RPBE//rev-vdW-DF2 predicts that the reaction Ir(C2H4)2(acac)* → Ir(C2H4)2* + acac* on Ir(211) precovered with 7.7 NH per nm² (1.82 nm² cell, acac: acetylacetonate) (remark: the barrier may be far too high, as the path may not begin at the reactant's lowest pose; DFT didn't follow the whole path) has an E<sub>a</sub>,app (from the gas-phase reactant) of 2.80 eV.
HSE06 on r2SCAN geometries gives an O atom (bonded to 1 In and 2 Zn at 1.93 to 2.02 Å) in amorphous InZnO_x (In/Zn = 1/3) (quenched structure 6, no defects) (remark: such values missed their lab check; a learned potential made the glass) a ¹⁷O quadrupolar coupling constant C_Q of 2.41 MHz.